Calculated properties

compound, case, functional, remark, shortest Mo-Mo distance in the cluster [Å], nearest-neighbour distance to surface N [Å], Q_Bader of the cluster [e], "cluster-projected net spin moment, Hirshfeld scheme [μB]", cluster/support interaction energy with the isolated cluster kept at its adsorbed geometry (positive for attraction) [eV]
supported Mo4 cluster on SiO2(101) in the α-cristobalite phase (NH2 density 4.9 nm⁻²), energetically preferred flat adsorption geometry, r2SCAN+rVV10, "may include a change of the surface itself; the surface is metastable, as it has a lower form", 2.23, 2.29, 0.11, 0.0, 2.40